Relaxed structures from a DFT study of Bi on Si's site next to S on Si's site in Si (Fd-3m)

They can include metastable forms and reference structures, such as a clean host or a free molecule. Learned potentials proposed many of the starting structures, and made any amorphous part.

A periodic cell (BiSSi254, charge +1), relaxed in HSE06:
256
Lattice="-10.8781 10.8781 10.8781 10.8781 -10.8781 10.8781 10.8781 10.8781 -10.8781" pbc="T T T"
Si 10.877 10.876 -10.872
Si 9.516 9.516 -9.515
Si 8.159 10.877 -8.156
Si 14.953 6.8 -6.801
Si 12.233 9.515 -6.8
Si 8.152 8.159 -5.444
Si 13.593 8.156 -5.442
Si 5.446 10.879 -5.432
Si 10.878 10.876 -5.439
Si 5.444 16.298 -5.421
Si 6.8 6.8 -4.082
Si 12.235 6.793 -4.086
Si 4.081 9.522 -4.078
Si 9.51 9.519 -4.088
Si 6.809 12.238 -4.067
Si 4.078 14.949 -4.071
Si 4.084 4.131 -4.028
Si 13.594 5.407 -2.751
Si 5.434 2.721 -2.717
Si 8.154 5.436 -2.723
Si 2.712 5.471 -2.687
Si 5.439 8.16 -2.72
Si 10.86 8.153 -2.738
Si 2.72 10.881 -2.72
Si 8.173 10.877 -2.703
Si 5.438 13.593 -2.713
Si 4.081 1.362 -1.353
Si 14.953 1.357 -1.359
Si 6.8 4.077 -1.359
Si 12.235 4.073 -1.366
Si 17.684 4.065 -1.367
Si 14.985 6.741 -1.418
Si 9.515 6.795 -1.364
Si 1.362 9.522 -1.359
Si 6.798 9.52 -1.359
Si 12.238 9.494 -1.389
Si 4.077 12.237 -1.357
Si 6.798 14.955 -1.361
Si 1.357 20.395 -1.353
Si 20.392 1.357 -1.348
Si 1.362 4.084 -1.348
Si 4.083 6.818 -1.341
Si 13.557 8.034 -0.125
Si 5.438 -0.001 0.003
Si 16.307 0.001 0.01
Si 2.722 2.72 0.006
Si 8.152 2.715 0.001
Si 13.593 2.716 -0.003
Si 19.038 2.715 0.007
Si 0.004 5.438 0.007
Si 5.439 5.438 0.001
Si 10.86 5.42 -0.006
Si 16.326 5.416 -0.009
Si 2.718 8.169 0.01
Si 8.153 8.153 -0.006
Si 10.904 10.837 0.022
Si 0.003 10.882 -0.003
Si 5.436 10.877 0.001
Si 2.718 13.605 -0.007
Si 0.005 16.323 0.001
Si 5.438 16.316 0
Si 12.238 6.77 1.336
Si 4.074 -1.355 1.361
Si 9.516 -1.356 1.358
Si 14.953 -1.359 1.364
Si 1.366 1.353 1.361
Si 6.796 1.359 1.361
Si 12.233 1.359 1.356
Si 17.676 1.357 1.364
Si -1.339 4.059 1.362
Si 4.081 4.081 1.363
Si 9.51 4.071 1.361
Si 14.961 4.069 1.356
Si 1.362 6.8 1.364
Si 6.798 6.799 1.361
Si -1.35 9.514 1.356
Si 4.078 9.523 1.364
Si 9.495 9.521 1.362
Si 1.36 12.242 1.356
Si 6.792 12.24 1.358
Si -1.352 14.966 1.361
Si 4.075 14.959 1.358
Si 1.36 17.68 1.361
Si 5.429 -2.709 2.721
Si 10.877 -2.714 2.717
Si 16.316 -2.717 2.718
Si 2.72 -0.001 2.723
Si 8.159 0.002 2.719
Si 13.598 0.003 2.719
Si 0.012 2.707 2.723
Si 5.446 2.727 2.721
Si 10.878 2.72 2.717
Si 16.319 2.716 2.724
Si -2.688 5.407 2.723
Si 2.72 5.439 2.722
Si 13.604 5.433 2.713
Si 8.173 5.456 2.719
Si 0.003 8.156 2.724
Si 5.436 8.159 2.718
Si 10.904 8.181 2.678
Si -2.714 10.871 2.713
Si 2.716 10.877 2.719
Si 8.144 10.885 2.726
Si -0.001 13.597 2.717
Si 5.433 13.598 2.717
Si 2.717 16.317 2.719
Si -0.008 19.03 2.721
Si 9.513 -4.067 4.076
Si 14.959 -4.073 4.082
Si 6.798 -1.356 4.077
Si 12.244 -1.358 4.073
Si 17.674 -1.358 4.078
Si -1.357 1.357 4.081
Si 4.083 1.364 4.078
Si 9.521 1.361 4.077
Si 14.961 1.359 4.083
Si -4.074 4.073 4.082
Si 1.362 4.076 4.081
Si 6.809 4.092 4.079
Si 12.242 4.079 4.075
Si -1.354 6.793 4.082
Si 4.077 6.802 4.078
Si 9.543 6.824 4.082
Si 14.981 6.77 4.079
Si -4.051 9.494 4.079
Si 1.36 9.515 4.083
Si 6.792 9.516 4.082
Si -1.359 12.233 4.075
Si 4.077 12.231 4.073
Si 9.489 12.25 4.091
Si 1.358 14.955 4.077
Si 6.787 14.962 4.076
Si -1.373 17.667 4.079
Si 12.137 9.536 4.18
Si 10.867 -5.418 5.45
Si 16.313 -5.437 5.44
Si 8.159 -2.712 5.435
Si 13.6 -2.714 5.44
Si 5.441 0.004 5.436
Si 10.891 0.003 5.426
Si -2.715 2.715 5.445
Si 2.722 2.719 5.439
Si 8.164 2.725 5.434
Si 13.6 2.72 5.438
Si 0.004 5.434 5.445
Si 5.438 5.445 5.434
Si 10.886 5.443 5.431
Si 2.718 8.152 5.446
Si 8.156 8.163 5.44
Si -0.001 10.876 5.438
Si 5.433 10.876 5.44
Si -2.724 13.59 5.431
Si 2.716 13.585 5.426
Si 8.138 13.608 5.45
Si -0.006 16.312 5.434
Si 5.431 16.316 5.435
Si -2.701 8.153 5.457
Si 10.796 10.903 5.521
Si 9.516 -6.797 6.801
Si 6.806 -4.087 6.784
Si 12.241 -4.067 6.804
Si 4.083 -1.364 6.788
Si 9.539 -1.357 6.778
Si 1.364 1.355 6.798
Si 6.804 1.363 6.793
Si 12.24 1.361 6.796
Si -1.356 4.076 6.805
Si 4.078 4.088 6.79
Si 9.522 4.085 6.795
Si -4.076 6.795 6.802
Si 1.359 6.789 6.811
Si 6.798 6.798 6.796
Si 12.235 6.824 6.773
Si -6.802 9.521 6.821
Si -1.352 9.519 6.807
Si 4.075 9.516 6.801
Si -4.105 12.24 6.774
Si 1.358 12.235 6.796
Si 6.787 12.235 6.803
Si 4.076 14.937 6.778
Si -1.366 14.954 6.795
Si 9.466 9.513 6.85
Si 5.448 -2.729 8.135
Si 8.19 0.003 8.127
Si 5.444 2.737 8.14
Si 13.598 5.456 8.144
Si -2.737 10.877 8.144
Si 10.867 -8.148 8.179
Si 8.158 -5.439 8.158
Si 10.882 -2.712 8.157
Si 2.726 -0.007 8.152
Si 0.007 2.712 8.163
Si 10.882 2.725 8.153
Si -2.717 5.436 8.163
Si 2.72 5.424 8.175
Si 8.162 5.443 8.155
Si -5.433 8.153 8.164
Si 0.005 8.159 8.165
Si 5.438 8.158 8.158
Si 10.876 8.163 8.161
Si -8.166 10.885 8.173
Si 2.717 10.877 8.158
Si 8.126 10.886 8.191
Si -0.006 13.593 8.153
Si 5.431 13.594 8.157
Si 9.532 -4.087 9.511
Si 6.856 -1.388 9.46
Si -1.335 1.362 9.544
Si 4.103 1.359 9.489
Si 9.524 1.363 9.513
Si 1.357 4.054 9.544
Si 6.802 4.082 9.514
Si 12.237 4.092 9.508
Si -6.801 6.799 9.519
Si -1.358 6.8 9.517
Si 4.077 6.799 9.519
Si 9.52 6.798 9.519
Si -4.08 9.52 9.519
Si 1.36 9.52 9.521
Si 6.78 9.514 9.537
Si -1.372 12.238 9.508
Si 5.564 0.04 10.753
Si 8.182 -2.729 10.869
Si -2.723 2.721 10.882
Si 2.761 2.694 10.901
Si 8.177 2.737 10.873
Si -0.002 5.442 10.882
Si 5.445 5.445 10.872
Si -8.158 8.159 10.881
Si -2.719 8.16 10.878
Si 2.72 8.161 10.879
Si 8.159 8.158 10.879
Si -0.008 10.879 10.871
Si 6.856 -4.137 12.21
Si 6.827 1.359 12.214
Si -1.412 4.131 12.233
Si 4.076 4.102 12.241
Si -4.098 6.818 12.234
Si 1.357 6.805 12.236
Si 6.798 6.799 12.24
Si 1.259 1.46 12.256
Bi 3.936 -1.217 12.38
Si 5.563 -2.844 13.638
Si 5.416 2.694 13.556
Si -0.082 2.801 13.622
Si 8.141 5.424 13.597
Si -2.752 5.471 13.605
Si 2.712 5.453 13.604
S 2.102 0.617 14.215
Si 1.348 4.108 14.969
Si 6.773 4.054 14.96
Si 4.061 1.46 15.058
Si 2.761 -2.697 16.292
Si 5.416 -0.041 16.291
Si 2.695 2.801 16.399
Si 1.348 1.371 17.706

A periodic cell (BiSSi254, charge +1), relaxed in DD-r2SCAN (8.5% exact exchange):
256
Lattice="-10.8755 10.8755 10.8755 10.8755 -10.8755 10.8755 10.8755 10.8755 -10.8755" pbc="T T T"
Si 10.875 10.873 -10.869
Si 9.514 9.514 -9.512
Si 8.156 10.875 -8.154
Si 14.949 6.798 -6.8
Si 12.23 9.513 -6.798
Si 8.15 8.157 -5.443
Si 13.59 8.154 -5.441
Si 5.444 10.877 -5.431
Si 10.876 10.873 -5.437
Si 5.443 16.294 -5.42
Si 6.798 6.798 -4.08
Si 12.232 6.791 -4.085
Si 4.08 9.52 -4.076
Si 9.507 9.517 -4.087
Si 6.807 12.235 -4.066
Si 4.077 14.945 -4.07
Si 4.084 4.13 -4.026
Si 13.591 5.405 -2.752
Si 5.433 2.72 -2.716
Si 8.152 5.435 -2.722
Si 2.711 5.47 -2.687
Si 5.438 8.158 -2.719
Si 10.857 8.151 -2.738
Si 2.719 10.878 -2.719
Si 8.171 10.874 -2.702
Si 5.437 13.589 -2.712
Si 4.08 1.362 -1.353
Si 14.949 1.357 -1.358
Si 6.798 4.076 -1.358
Si 12.232 4.072 -1.365
Si 17.68 4.064 -1.367
Si 14.981 6.738 -1.419
Si 9.512 6.793 -1.363
Si 1.362 9.52 -1.358
Si 6.796 9.518 -1.359
Si 12.234 9.492 -1.389
Si 4.076 12.234 -1.356
Si 6.796 14.952 -1.36
Si 1.357 20.39 -1.353
Si 20.386 1.356 -1.347
Si 1.362 4.083 -1.347
Si 4.082 6.816 -1.341
Si 13.551 8.028 -0.129
Si 5.437 -0.001 0.003
Si 16.303 0.001 0.01
Si 2.721 2.719 0.006
Si 8.15 2.714 0.001
Si 13.59 2.716 -0.002
Si 19.033 2.715 0.008
Si 0.004 5.437 0.008
Si 5.438 5.437 0.001
Si 10.857 5.419 -0.005
Si 16.322 5.415 -0.009
Si 2.717 8.167 0.01
Si 8.151 8.151 -0.005
Si 10.901 10.836 0.023
Si 0.003 10.88 -0.002
Si 5.434 10.874 0.001
Si 2.717 13.602 -0.007
Si 0.005 16.32 0.001
Si 5.436 16.313 0
Si 12.234 6.768 1.336
Si 4.073 -1.355 1.36
Si 9.514 -1.356 1.357
Si 14.949 -1.359 1.364
Si 1.366 1.353 1.361
Si 6.794 1.358 1.361
Si 12.23 1.359 1.356
Si 17.671 1.357 1.364
Si -1.338 4.057 1.362
Si 4.08 4.08 1.363
Si 9.507 4.07 1.36
Si 14.957 4.068 1.356
Si 1.362 6.798 1.364
Si 6.796 6.798 1.361
Si -1.35 9.512 1.356
Si 4.077 9.52 1.364
Si 9.494 9.519 1.363
Si 1.36 12.239 1.356
Si 6.79 12.237 1.358
Si -1.351 14.962 1.36
Si 4.074 14.956 1.357
Si 1.36 17.676 1.361
Si 5.427 -2.709 2.721
Si 10.874 -2.713 2.716
Si 16.312 -2.716 2.718
Si 2.72 -0.001 2.722
Si 8.156 0.003 2.718
Si 13.595 0.003 2.718
Si 0.013 2.706 2.723
Si 5.444 2.726 2.72
Si 10.876 2.719 2.717
Si 16.315 2.716 2.723
Si -2.686 5.405 2.722
Si 2.719 5.437 2.722
Si 13.601 5.432 2.712
Si 8.171 5.454 2.718
Si 0.003 8.154 2.723
Si 5.434 8.157 2.718
Si 10.901 8.179 2.679
Si -2.713 10.869 2.712
Si 2.715 10.874 2.718
Si 8.142 10.882 2.726
Si -0.001 13.594 2.717
Si 5.431 13.595 2.716
Si 2.716 16.313 2.718
Si -0.008 19.025 2.72
Si 9.511 -4.066 4.075
Si 14.955 -4.072 4.081
Si 6.796 -1.355 4.076
Si 12.241 -1.358 4.072
Si 17.669 -1.358 4.077
Si -1.357 1.357 4.08
Si 4.081 1.364 4.078
Si 9.518 1.361 4.076
Si 14.957 1.359 4.083
Si -4.073 4.072 4.081
Si 1.362 4.075 4.08
Si 6.807 4.091 4.079
Si 12.239 4.078 4.074
Si -1.354 6.791 4.081
Si 4.076 6.8 4.078
Si 9.54 6.822 4.081
Si 14.977 6.768 4.079
Si -4.05 9.492 4.079
Si 1.36 9.513 4.083
Si 6.79 9.514 4.081
Si -1.359 12.231 4.074
Si 4.076 12.228 4.072
Si 9.485 12.248 4.091
Si 1.357 14.951 4.076
Si 6.784 14.959 4.075
Si -1.372 17.663 4.079
Si 12.132 9.535 4.181
Si 10.864 -5.416 5.449
Si 16.309 -5.435 5.439
Si 8.157 -2.711 5.434
Si 13.597 -2.713 5.438
Si 5.44 0.004 5.435
Si 10.888 0.004 5.425
Si -2.714 2.714 5.443
Si 2.721 2.718 5.438
Si 8.162 2.724 5.433
Si 13.596 2.719 5.437
Si 0.004 5.432 5.443
Si 5.437 5.444 5.433
Si 10.883 5.442 5.43
Si 2.717 8.15 5.445
Si 8.153 8.161 5.439
Si -0.001 10.873 5.437
Si 5.431 10.873 5.438
Si -2.724 13.587 5.43
Si 2.715 13.581 5.425
Si 8.134 13.606 5.449
Si -0.006 16.308 5.433
Si 5.43 16.312 5.434
Si -2.7 8.151 5.456
Si 10.792 10.901 5.521
Si 9.513 -6.795 6.8
Si 6.804 -4.086 6.783
Si 12.238 -4.066 6.802
Si 4.082 -1.363 6.787
Si 9.537 -1.357 6.776
Si 1.363 1.355 6.797
Si 6.803 1.362 6.791
Si 12.237 1.361 6.795
Si -1.356 4.075 6.803
Si 4.077 4.087 6.789
Si 9.519 4.084 6.794
Si -4.075 6.793 6.801
Si 1.359 6.787 6.81
Si 6.796 6.796 6.795
Si 12.232 6.822 6.773
Si -6.801 9.519 6.819
Si -1.351 9.517 6.806
Si 4.074 9.514 6.799
Si 9.464 9.51 6.849
Si -4.103 12.237 6.773
Si 1.357 12.232 6.795
Si 6.784 12.232 6.802
Si 4.075 14.932 6.776
Si -1.366 14.95 6.794
Si 5.447 -2.728 8.134
Si 8.189 0.003 8.124
Si 5.443 2.737 8.138
Si 13.595 5.454 8.142
Si -2.736 10.874 8.142
Si 10.864 -8.146 8.179
Si 8.156 -5.438 8.157
Si 10.879 -2.711 8.156
Si 2.725 -0.007 8.151
Si 0.007 2.711 8.161
Si 10.88 2.724 8.151
Si -2.716 5.435 8.161
Si 2.72 5.423 8.173
Si 8.159 5.442 8.154
Si -5.433 8.151 8.162
Si 0.005 8.157 8.163
Si 5.436 8.156 8.156
Si 10.874 8.161 8.16
Si -8.164 10.882 8.171
Si 2.716 10.875 8.157
Si 8.124 10.883 8.189
Si -0.006 13.59 8.151
Si 5.43 13.59 8.156
Si 9.53 -4.086 9.509
Si 6.856 -1.387 9.457
Si -1.335 1.362 9.541
Si 4.102 1.36 9.487
Si 9.522 1.362 9.51
Si 1.357 4.054 9.541
Si 6.801 4.082 9.512
Si 12.234 4.091 9.506
Si -6.799 6.798 9.517
Si -1.358 6.798 9.515
Si 4.076 6.798 9.517
Si 9.518 6.796 9.517
Si -4.08 9.518 9.517
Si 1.36 9.518 9.519
Si 6.778 9.512 9.535
Si -1.372 12.235 9.506
Si 5.566 0.043 10.747
Si 8.179 -2.728 10.866
Si -2.722 2.72 10.88
Si 2.758 2.693 10.898
Si 8.175 2.737 10.87
Si -0.002 5.441 10.88
Si 5.443 5.443 10.87
Si -8.156 8.157 10.879
Si -2.719 8.158 10.875
Si 2.72 8.16 10.876
Si 8.157 8.156 10.877
Si -0.008 10.877 10.869
Si 6.856 -4.138 12.208
Si 6.826 1.36 12.211
Si -1.412 4.13 12.229
Si 4.075 4.1 12.238
Si -4.098 6.816 12.231
Si 1.357 6.804 12.233
Si 6.796 6.798 12.237
Si 1.256 1.462 12.254
Bi 3.944 -1.226 12.369
Si 5.566 -2.848 13.638
Si 5.415 2.693 13.555
Si -0.084 2.802 13.62
Si 8.14 5.423 13.593
Si -2.752 5.47 13.602
Si 2.712 5.452 13.601
S 2.115 0.603 14.198
Si 1.346 4.109 14.967
Si 6.772 4.054 14.956
Si 4.059 1.462 15.057
Si 2.758 -2.696 16.287
Si 5.415 -0.04 16.287
Si 2.693 2.802 16.397
Si 1.346 1.372 17.704

A periodic cell (BiSSi254, charge +1), relaxed in r2SCAN:
256
Lattice="-10.8885 10.8885 10.8885 10.8885 -10.8885 10.8885 10.8885 10.8885 -10.8885" pbc="T T T"
Si 10.887 10.886 -10.882
Si 9.525 9.525 -9.524
Si 8.166 10.888 -8.164
Si 14.967 6.806 -6.808
Si 12.245 9.524 -6.806
Si 8.16 8.167 -5.449
Si 13.606 8.164 -5.447
Si 5.451 10.89 -5.437
Si 10.889 10.886 -5.444
Si 5.449 16.313 -5.426
Si 6.806 6.807 -4.085
Si 12.246 6.799 -4.089
Si 4.085 9.531 -4.081
Si 9.518 9.528 -4.092
Si 6.815 12.25 -4.071
Si 4.082 14.963 -4.074
Si 4.089 4.135 -4.031
Si 13.607 5.412 -2.755
Si 5.44 2.724 -2.719
Si 8.162 5.441 -2.725
Si 2.714 5.477 -2.69
Si 5.444 8.168 -2.722
Si 10.87 8.161 -2.741
Si 2.723 10.891 -2.722
Si 8.18 10.887 -2.706
Si 5.443 13.605 -2.716
Si 4.085 1.363 -1.354
Si 14.967 1.358 -1.36
Si 6.806 4.081 -1.36
Si 12.246 4.077 -1.367
Si 17.7 4.069 -1.368
Si 14.998 6.747 -1.419
Si 9.524 6.802 -1.365
Si 1.363 9.532 -1.36
Si 6.805 9.529 -1.36
Si 12.248 9.504 -1.391
Si 4.081 12.248 -1.358
Si 6.804 14.969 -1.362
Si 1.358 20.414 -1.355
Si 20.41 1.358 -1.348
Si 1.364 4.088 -1.348
Si 4.087 6.824 -1.342
Si 13.565 8.037 -0.129
Si 5.443 -0.001 0.003
Si 16.322 0.001 0.01
Si 2.724 2.723 0.006
Si 8.16 2.717 0.001
Si 13.606 2.719 -0.003
Si 19.055 2.718 0.008
Si 0.004 5.443 0.008
Si 5.444 5.444 0.001
Si 10.87 5.425 -0.005
Si 16.341 5.421 -0.009
Si 2.72 8.176 0.01
Si 8.161 8.161 -0.005
Si 10.914 10.85 0.022
Si 0.003 10.893 -0.002
Si 5.441 10.887 0.001
Si 2.721 13.618 -0.007
Si 8.163 13.612 0.004
Si 0.005 16.339 0.001
Si 5.442 16.332 0
Si 12.248 6.776 1.338
Si 4.078 -1.357 1.362
Si 9.525 -1.358 1.359
Si 14.967 -1.36 1.365
Si 1.368 1.354 1.363
Si 6.802 1.36 1.363
Si 12.245 1.36 1.357
Si 17.692 1.358 1.365
Si -1.34 4.062 1.364
Si 4.085 4.085 1.365
Si 9.518 4.074 1.362
Si 14.975 4.073 1.357
Si 1.363 6.806 1.365
Si 6.805 6.806 1.363
Si -1.351 9.523 1.357
Si 4.082 9.532 1.365
Si 9.506 9.531 1.364
Si 1.361 12.254 1.358
Si 6.798 12.252 1.359
Si -1.353 14.98 1.362
Si 4.079 14.974 1.359
Si 1.362 17.697 1.362
Si 5.434 -2.712 2.724
Si 10.887 -2.716 2.72
Si 16.332 -2.719 2.721
Si 2.723 -0.001 2.725
Si 8.166 0.002 2.721
Si 13.611 0.003 2.721
Si 0.013 2.709 2.726
Si 5.451 2.729 2.723
Si 10.889 2.722 2.72
Si 16.335 2.719 2.726
Si -2.69 5.411 2.725
Si 2.723 5.444 2.725
Si 13.617 5.438 2.715
Si 8.18 5.46 2.721
Si 0.003 8.164 2.727
Si 5.441 8.167 2.721
Si 10.914 8.188 2.683
Si -2.716 10.882 2.715
Si 2.719 10.887 2.721
Si 8.152 10.895 2.729
Si -0.001 13.61 2.72
Si 5.438 13.611 2.72
Si 2.719 16.332 2.721
Si -0.007 19.048 2.723
Si 9.522 -4.071 4.08
Si 14.973 -4.077 4.086
Si 6.804 -1.357 4.081
Si 12.256 -1.359 4.076
Si 17.69 -1.36 4.082
Si -1.359 1.358 4.085
Si 4.086 1.365 4.083
Si 9.53 1.363 4.08
Si 14.975 1.36 4.087
Si -4.078 4.077 4.086
Si 1.363 4.08 4.085
Si 6.815 4.095 4.084
Si 12.254 4.082 4.079
Si -1.355 6.799 4.086
Si 4.081 6.808 4.082
Si 9.551 6.829 4.086
Si 14.995 6.775 4.084
Si -4.054 9.503 4.084
Si 1.361 9.524 4.087
Si 6.798 9.526 4.086
Si -1.361 12.245 4.079
Si 4.081 12.243 4.076
Si 9.496 12.262 4.096
Si 1.359 14.969 4.08
Si 6.792 14.977 4.08
Si -1.373 17.684 4.084
Si 12.145 9.543 4.188
Si 16.328 -5.441 5.446
Si 8.167 -2.714 5.44
Si 13.613 -2.716 5.445
Si 5.446 0.004 5.441
Si 10.901 0.003 5.431
Si -2.717 2.717 5.45
Si 2.724 2.721 5.445
Si 8.171 2.727 5.44
Si 13.613 2.723 5.444
Si 0.004 5.439 5.45
Si 10.895 5.448 5.437
Si 5.443 5.45 5.439
Si 8.163 8.17 5.446
Si -0.001 10.886 5.444
Si 5.438 10.886 5.445
Si -2.727 13.603 5.437
Si 2.718 13.597 5.431
Si -0.006 16.327 5.44
Si 5.436 16.332 5.44
Si 10.877 -5.422 5.456
Si -2.703 8.161 5.462
Si 2.721 8.159 5.451
Si 10.805 10.914 5.528
Si 8.144 13.622 5.456
Si 9.524 -6.803 6.808
Si 6.812 -4.09 6.791
Si 12.252 -4.071 6.811
Si 4.087 -1.365 6.795
Si 9.549 -1.358 6.784
Si 1.365 1.356 6.805
Si 6.811 1.364 6.799
Si 12.252 1.363 6.802
Si -1.358 4.08 6.811
Si 4.082 4.092 6.797
Si 9.53 4.089 6.802
Si -4.08 6.801 6.809
Si 1.36 6.795 6.817
Si 6.804 6.804 6.803
Si 12.246 6.829 6.781
Si -6.809 9.53 6.827
Si -1.353 9.528 6.814
Si 4.079 9.525 6.807
Si 1.359 12.247 6.802
Si 6.792 12.247 6.811
Si -4.108 12.252 6.781
Si -1.367 14.968 6.802
Si 4.08 14.95 6.784
Si 9.475 9.521 6.857
Si 5.453 -2.731 8.144
Si 8.199 0.003 8.134
Si 5.449 2.74 8.147
Si 10.877 -8.155 8.189
Si 8.166 -5.444 8.167
Si 10.892 -2.714 8.166
Si 2.728 -0.007 8.16
Si 0.007 2.714 8.171
Si 10.893 2.727 8.161
Si -2.719 5.441 8.171
Si 2.723 5.43 8.183
Si 8.169 5.448 8.163
Si 13.612 5.46 8.152
Si -5.439 8.161 8.171
Si 0.005 8.167 8.173
Si 5.442 8.166 8.166
Si 10.887 8.17 8.17
Si -8.174 10.895 8.181
Si -2.739 10.887 8.152
Si 2.719 10.887 8.166
Si 8.134 10.896 8.199
Si -0.006 13.606 8.161
Si 5.436 13.606 8.165
Si 9.541 -4.09 9.52
Si 6.864 -1.388 9.469
Si 4.107 1.362 9.498
Si 9.533 1.364 9.521
Si 6.809 4.086 9.524
Si 12.249 4.095 9.518
Si -6.807 6.806 9.528
Si -1.359 6.806 9.526
Si 4.081 6.805 9.528
Si 9.529 6.804 9.529
Si -4.084 9.529 9.528
Si 1.362 9.529 9.53
Si 6.786 9.524 9.546
Si -1.373 12.25 9.518
Si -1.338 1.364 9.551
Si 1.358 4.059 9.552
Si 5.573 0.045 10.759
Si 8.189 -2.731 10.88
Si 2.761 2.696 10.91
Si 8.186 2.74 10.883
Si -0.002 5.447 10.893
Si 5.449 5.449 10.883
Si -8.166 8.167 10.891
Si -2.722 8.168 10.888
Si 2.723 8.169 10.889
Si 8.166 8.166 10.89
Si -0.007 10.889 10.882
Si 6.864 -4.142 12.223
Si 6.835 1.362 12.226
Si -1.413 4.135 12.244
Si -4.102 6.824 12.246
Si 1.358 6.812 12.248
Si 1.256 1.466 12.265
Si 4.08 4.104 12.253
Si 6.804 6.806 12.251
Bi 3.944 -1.222 12.389
Si 5.422 2.696 13.572
Si -0.084 2.806 13.637
Si 8.15 5.43 13.609
Si -2.755 5.476 13.618
Si 2.715 5.458 13.618
Si 5.573 -2.852 13.656
S 2.116 0.605 14.216
Si 1.348 4.115 14.985
Si 6.781 4.059 14.975
Si 4.067 1.466 15.077
Si 2.761 -2.701 16.307
Si 5.422 -0.039 16.307
Si 2.696 2.806 16.417
Si 1.348 1.374 17.725
